r2SCAN meta-GGA run on SnGa (Pm-3m, no. 221), 119Sn Mössbauer spectroscopy finished: tin isomer shift referenced to SnO2 or CaSnO3 = 2.80 mm/s, ΔEQ(Sn) = 0.00 mm/s
r²SCAN+rVV10 run on vacancy-ordered double perovskite cesium hexabromostannate(IV) (Fm-3m, no. 225), 119Sn Mössbauer spectroscopy finished: tin isomer shift referenced to SnO2 or CaSnO3 = 1.03 mm/s, ΔEQ(Sn) = 0.00 mm/s
r2SCAN meta-GGA run on Pt2SnGe2 (C2/m), 119Sn Mössbauer spectrum finished: tin isomer shift referenced to SnO2 or CaSnO3 = 2.00 mm/s, ΔEQ(Sn) = 1.95 mm/s, electric field gradient (EFG) Vzz at tin nuclei = -21.4 ×10²¹ V/m², Sn-site field-gradient asymmetry parameter = 0.79
r2SCAN meta-GGA run on Sn2In2SrBa (P6_3/mmc, no. 194), 119Sn Mössbauer spectroscopy finished: tin isomer shift referenced to SnO2 or CaSnO3 = 2.00 mm/s, ΔEQ(Sn) = 0.45 mm/s, electric field gradient (EFG) Vzz at tin nuclei = -5.47 ×10²¹ V/m², Sn-site field-gradient asymmetry parameter = 0.00
r2SCAN meta-GGA run on SnGa3Cu4Ca2 (P-4m2, no. 115), 119Sn Mössbauer spectroscopy finished: tin isomer shift referenced to SnO2 or CaSnO3 = 1.79 mm/s, ΔEQ(Sn) = 1.05 mm/s, electric field gradient (EFG) Vzz at tin nuclei = -12.7 ×10²¹ V/m², Sn-site field-gradient asymmetry parameter = 0.00
r2SCAN meta-GGA run on SnP4O11 (Cmce, no. 64), 119Sn Mössbauer spectroscopy finished: tin isomer shift referenced to SnO2 or CaSnO3 = 4.18 mm/s, ΔEQ(Sn) = 0.91 mm/s, electric field gradient (EFG) Vzz at tin nuclei = -10.9 ×10²¹ V/m², Sn-site field-gradient asymmetry parameter = 0.07
r²SCAN+rVV10 run on CdSnAsP (I212121), 119Sn Mössbauer spectrum finished: tin isomer shift referenced to SnO2 or CaSnO3 = 1.71 mm/s, ΔEQ(Sn) = -0.09 mm/s, electric field gradient (EFG) Vzz at tin nuclei = 1.02 ×10²¹ V/m², Sn-site field-gradient asymmetry parameter = 0.80
r²SCAN+rVV10 run on Sn2Tl2CsCl7 (Imm2, no. 44), 119Sn Mössbauer spectroscopy finished: tin isomer shift referenced to SnO2 or CaSnO3 = 3.77 mm/s, ΔEQ(Sn) = 0.99 mm/s, electric field gradient (EFG) Vzz at tin nuclei = -11.9 ×10²¹ V/m², Sn-site field-gradient asymmetry parameter = 0.23
r2SCAN meta-GGA run on SnMnZr (P6_3/mmc, no. 194), 119Sn Mössbauer spectroscopy finished: tin isomer shift referenced to SnO2 or CaSnO3 = 1.57 mm/s, ΔEQ(Sn) = -0.90 mm/s, electric field gradient (EFG) Vzz at tin nuclei = 10.9 ×10²¹ V/m², Sn-site field-gradient asymmetry parameter = 0.00
r2SCAN meta-GGA run on Sn2BiBa3O9 (P-3m1, no. 164), 119Sn Mössbauer spectroscopy finished: tin isomer shift referenced to SnO2 or CaSnO3 = 0.28 mm/s, ΔEQ(Sn) = 0.04 mm/s, electric field gradient (EFG) Vzz at tin nuclei = -0.51 ×10²¹ V/m², Sn-site field-gradient asymmetry parameter = 0.00
r2SCAN meta-GGA run on SnAgCa3 (Cmcm, no. 63), 119Sn Mössbauer spectroscopy finished: tin isomer shift referenced to SnO2 or CaSnO3 = 1.98 mm/s, ΔEQ(Sn) = -0.40 mm/s, electric field gradient (EFG) Vzz at tin nuclei = 4.77 ×10²¹ V/m², Sn-site field-gradient asymmetry parameter = 0.19
r2SCAN meta-GGA run on SnPt9Hf2 (P4/mmm, no. 123), 119Sn Mössbauer spectroscopy finished: tin isomer shift referenced to SnO2 or CaSnO3 = 1.45 mm/s, ΔEQ(Sn) = -0.19 mm/s, electric field gradient (EFG) Vzz at tin nuclei = 2.27 ×10²¹ V/m², Sn-site field-gradient asymmetry parameter = 0.00
r2SCAN meta-GGA run on Sn2NbHf6 (P-62m, no. 189), 119Sn Mössbauer spectroscopy finished: tin isomer shift referenced to SnO2 or CaSnO3 = 1.62 mm/s, ΔEQ(Sn) = -0.34 mm/s, electric field gradient (EFG) Vzz at tin nuclei = 4.06 ×10²¹ V/m², Sn-site field-gradient asymmetry parameter = 0.00
r2SCAN meta-GGA run on Sn3Gd (Pm-3m, no. 221), 119Sn Mössbauer spectroscopy finished: tin isomer shift referenced to SnO2 or CaSnO3 = 2.47 mm/s, ΔEQ(Sn) = -1.31 mm/s, electric field gradient (EFG) Vzz at tin nuclei = 15.9 ×10²¹ V/m², Sn-site field-gradient asymmetry parameter = 0.01
r²SCAN+rVV10 run on SnCsICl2 (P2_1/m, no. 11), 119Sn Mössbauer spectroscopy finished: tin isomer shift referenced to SnO2 or CaSnO3 = 3.34 mm/s, ΔEQ(Sn) = 1.23 mm/s, electric field gradient (EFG) Vzz at tin nuclei = -14.8 ×10²¹ V/m², Sn-site field-gradient asymmetry parameter = 0.10
r2SCAN meta-GGA run on SrRh2SnAs (P4/nmm), 119Sn Mössbauer spectrum finished: tin isomer shift referenced to SnO2 or CaSnO3 = 1.66 mm/s, ΔEQ(Sn) = 1.06 mm/s, electric field gradient (EFG) Vzz at tin nuclei = -12.7 ×10²¹ V/m², Sn-site field-gradient asymmetry parameter = 0.00
r²SCAN+rVV10 run on Sn2BaSb2 (R-3m, no. 166), 119Sn Mössbauer spectroscopy finished: tin isomer shift referenced to SnO2 or CaSnO3 = 3.06 mm/s, ΔEQ(Sn) = 0.29 mm/s, electric field gradient (EFG) Vzz at tin nuclei = -3.52 ×10²¹ V/m², Sn-site field-gradient asymmetry parameter = 0.00
r2SCAN meta-GGA run on Rb3In3SnO8 (R-3m), 119Sn Mössbauer spectrum finished: tin isomer shift referenced to SnO2 or CaSnO3 = 0.32 mm/s, ΔEQ(Sn) = -0.54 mm/s, electric field gradient (EFG) Vzz at tin nuclei = 6.46 ×10²¹ V/m², Sn-site field-gradient asymmetry parameter = 0.00
r2SCAN meta-GGA run on BaAuSn2 (C2/c), 119Sn Mössbauer spectrum finished: tin isomer shift referenced to SnO2 or CaSnO3 = 2.14 mm/s, ΔEQ(Sn) = 1.12 mm/s, electric field gradient (EFG) Vzz at tin nuclei = -12.7 ×10²¹ V/m², Sn-site field-gradient asymmetry parameter = 0.63
r2SCAN meta-GGA run on SnMn6CrN2 (P4/mmm, no. 123), 119Sn Mössbauer spectroscopy finished: tin isomer shift referenced to SnO2 or CaSnO3 = 1.75 mm/s, ΔEQ(Sn) = 0.52 mm/s, electric field gradient (EFG) Vzz at tin nuclei = -5.97 ×10²¹ V/m², Sn-site field-gradient asymmetry parameter = 0.59
r2SCAN meta-GGA run on Nb2Ru3Sn (Cmmm), 119Sn Mössbauer spectrum finished: tin isomer shift referenced to SnO2 or CaSnO3 = 1.33 mm/s, ΔEQ(Sn) = -0.61 mm/s, electric field gradient (EFG) Vzz at tin nuclei = 7.00 ×10²¹ V/m², Sn-site field-gradient asymmetry parameter = 0.51
r2SCAN meta-GGA run on Sc2SnAs (Cmcm), 119Sn Mössbauer spectrum finished: tin isomer shift referenced to SnO2 or CaSnO3 = 1.93 mm/s, ΔEQ(Sn) = 1.40 mm/s, electric field gradient (EFG) Vzz at tin nuclei = 14.7 ×10²¹ V/m², Sn-site field-gradient asymmetry parameter = 0.97
r²SCAN+rVV10 run on Sn2InAcBr8 (P-1, no. 2), 119Sn Mössbauer spectroscopy finished: tin isomer shift referenced to SnO2 or CaSnO3 = 3.97 mm/s, ΔEQ(Sn) = 0.84 mm/s, electric field gradient (EFG) Vzz at tin nuclei = -10.2 ×10²¹ V/m², Sn-site field-gradient asymmetry parameter = 0.15
r²SCAN+rVV10 run on CsYSnI6 (P312), 119Sn Mössbauer spectrum finished: tin isomer shift referenced to SnO2 or CaSnO3 = 4.03 mm/s, ΔEQ(Sn) = 0.06 mm/s, electric field gradient (EFG) Vzz at tin nuclei = -0.78 ×10²¹ V/m², Sn-site field-gradient asymmetry parameter = 0.00
r2SCAN meta-GGA run on SnGaIn4 (C2/m, no. 12), 119Sn Mössbauer spectroscopy finished: tin isomer shift referenced to SnO2 or CaSnO3 = 2.63 mm/s, ΔEQ(Sn) = -0.07 mm/s, electric field gradient (EFG) Vzz at tin nuclei = 0.76 ×10²¹ V/m², Sn-site field-gradient asymmetry parameter = 0.51
r²SCAN+rVV10 run on SnZnLi2Te4 (Pc, no. 7), 119Sn Mössbauer spectroscopy finished: tin isomer shift referenced to SnO2 or CaSnO3 = 1.79 mm/s, ΔEQ(Sn) = -0.08 mm/s, electric field gradient (EFG) Vzz at tin nuclei = 0.99 ×10²¹ V/m², Sn-site field-gradient asymmetry parameter = 0.25
r²SCAN+rVV10 run on Y2SnAs (Cmcm), 119Sn Mössbauer spectrum finished: tin isomer shift referenced to SnO2 or CaSnO3 = 1.91 mm/s, ΔEQ(Sn) = 1.49 mm/s, electric field gradient (EFG) Vzz at tin nuclei = -17.0 ×10²¹ V/m², Sn-site field-gradient asymmetry parameter = 0.59
r²SCAN+rVV10 run on Sn2Sb2Te5 (P-3m1, no. 164), 119Sn Mössbauer spectroscopy finished: tin isomer shift referenced to SnO2 or CaSnO3 = 3.45 mm/s, ΔEQ(Sn) = -0.01 mm/s, electric field gradient (EFG) Vzz at tin nuclei = 0.141 ×10²¹ V/m², Sn-site field-gradient asymmetry parameter = 0.00
r2SCAN meta-GGA run on SnCr2TeO8 (Cmmm, no. 65), 119Sn Mössbauer spectroscopy finished: tin isomer shift referenced to SnO2 or CaSnO3 = 0.15 mm/s, ΔEQ(Sn) = -1.40 mm/s, electric field gradient (EFG) Vzz at tin nuclei = 14.7 ×10²¹ V/m², Sn-site field-gradient asymmetry parameter = 0.97
r2SCAN meta-GGA run on YGaSn (P3m1), 119Sn Mössbauer spectrum finished: tin isomer shift referenced to SnO2 or CaSnO3 = 1.80 mm/s, ΔEQ(Sn) = 0.24 mm/s, electric field gradient (EFG) Vzz at tin nuclei = -2.85 ×10²¹ V/m², Sn-site field-gradient asymmetry parameter = 0.00
r²SCAN+rVV10 run on SnRb8O6 (P6_3cm, no. 185), 119Sn Mössbauer spectroscopy finished: tin isomer shift referenced to SnO2 or CaSnO3 = 0.62 mm/s, ΔEQ(Sn) = -0.22 mm/s, electric field gradient (EFG) Vzz at tin nuclei = 2.69 ×10²¹ V/m², Sn-site field-gradient asymmetry parameter = 0.00
r2SCAN meta-GGA run on Ba6Sn2P (P21/c), 119Sn Mössbauer spectrum finished: tin isomer shift referenced to SnO2 or CaSnO3 = 1.99 mm/s, ΔEQ(Sn) = 0.38 mm/s, electric field gradient (EFG) Vzz at tin nuclei = 4.01 ×10²¹ V/m², Sn-site field-gradient asymmetry parameter = 1